Q: What does HSE give for SnGeS2 [Pmc21]?
A: The theoretical least direct gap is 1.74 eV.

Task: estimate the r²SCAN result for Y2MnCo3 [No. 166].
Answer: net magnetic moment 1.07 μB/atom

Task: estimate the r²SCAN result for Mg2NbB6 [P6/mmm].
Answer: shear modulus 190 GPa and Young's modulus 432 GPa

Q: What does r²SCAN give for Mg4PdAu3 [Im-3m]?
A: The net magnetic moment is 0.00 μB/atom.

Q: What does r2SCAN+rVV10 give for Mo$_{3}$TlTe$_{3}$ [P6$_{3}$/m, No. 176]?
A: The formation energy is -0.34 eV/atom.

Task: estimate the r2SCAN+rVV10 result for InGa2P3 [Imm2] (temperature: 300).
Answer: lattice thermal conductivity along c at 300 K by the Boltzmann equation in r2SCAN 48.27 W/(m K) and rise in the lattice thermal conductivity in r2SCAN with dispersion forces at 300 K with one isotope of each element 3.8 %

As measured, AgAsS2 (phase not stated) has a band gap of 2.08 eV (295 K, indirect, polarization perpendicular to crystal axis, indirect absorption edge).
Task: estimate the r2SCAN+rVV10 result for AgAsS2 [R-3].
Answer: theoretical band gap 1.50 eV

Task: estimate the r²SCAN result for the (01$\bar{1}$2) face of rhombohedral lithium niobate [R3c, No. 161].
Answer: surface energy 0.89 J/m2

Task: estimate the PBE0 result for Hf$_{3}$Zn$_{3}$LuF$_{21}$ [Cmc2$_{1}$, No. 36].
Answer: theoretical band gap 9.13 eV

Task: estimate the r²SCAN result for Mo2Tc [I4/mmm].
Answer: bulk modulus 287 GPa

Task: estimate the r²SCAN result for the (10-10) surface of CoGa4 [R-3m] (no spin) (remark: perhaps lowered by a distortion).
Answer: surface energy 0.99 J/m2

Task: estimate the r2SCAN+U result for Ti$_{2}$Cu$_{3}$Na$_{6}$GeO$_{12}$ [C2/m, No. 12].
Answer: formation energy -2.00 eV/atom

Task: estimate the r²SCAN result for Be$_{2}$Zr$_{5}$ScB$_{10}$ [Amm2, No. 38].
Answer: density 5.41 g/cm³, energy above competing phases 17 meV/atom, cohesive energy 6.57 eV/atom and states at Fermi level 0.19 per eV per atom

Q: What does HSE give for CsTlZnSiTe4 [C2/c]?
A: The theoretical least direct gap is 1.73 eV, the theoretical band gap with spin-orbit coupling is 1.59 eV, the density is 5.03 g/cm³ and the energy above competing phases is 20 meV/atom.

Task: estimate the HSE result for Si2Te3 [C2/c].
Answer: net magnetic moment 0.00 μB/atom

Q: What does r2SCAN+rVV10 give for the (01$\bar{1}$4) face of BiLa$_{2}$NaSe$_{2}$ [P$\bar{3}$m1, No. 164]?
A: The surface energy is 0.53 J/m2.

Q: What does HSE06, on the structure from r2SCAN+U, of the electrons alone, at long wavelengths give for WVO$_{4}$ [P$\bar{1}$, No. 2]?
A: The refractive index in HSE06 is 2.554 and the birefringence in HSE06 is 0.222.

Q: What does r²SCAN give for Ti2InB2 [P-6m2]?
A: The density is 5.97 g/cm³, the energy above competing phases is -24 meV/atom, the cohesive energy is 5.61 eV/atom and the states at Fermi level is 0.27 per eV per atom.

Q: What does r2SCAN+rVV10 give for Ga$_{2}$Au$_{4}$Na [P2$_{1}$/c, No. 14]?
A: The spin polarisation of the current, negative for the minority spin is 0.00 %, the root-mean-square Fermi velocity is 6.96 10⁵ m/s, the lowest plasma frequency of any direction is 3.30 eV, the resistivity times mean free path is 25.4 10⁻¹⁶ Ω m², the resistivity times mean free path, along the best axis is 21.5 10⁻¹⁶ Ω m² and the resistivity times mean free path, along the worst axis is 32.9 10⁻¹⁶ Ω m².

Q: What does r2SCAN+rVV10 give for InCa$_{2}$S$_{3}$ [P$\bar{3}$m1, No. 164]?
A: The formation energy is -1.74 eV/atom.

Q: What does r²SCAN give for Mg6NiPd5 [P-3m1]?
A: The volume is 15.4 Å³/atom.

Task: estimate the HSE result for CrMoP$_{4}$ [Cm, No. 8].
Answer: theoretical band gap 0.00 eV

Q: What does GGA-PBEsol give for yttrium molybdate [C2/c, No. 15] (temperature: 300)?
A: The share of the heat-carrying phonons' scattering that is by four-phonon collisions at 300 K by the Boltzmann equation in PBEsol is 8.9 % and the free path beyond which half of the heat is carried at 300 K by the Boltzmann equation in PBEsol is 9.2 nm.

Task: estimate the r2SCAN+U result for Rb$_{3}$NiO$_{4}$ [C2/m, No. 12].
Answer: density 3.87 g/cm³ and energy above competing phases 43 meV/atom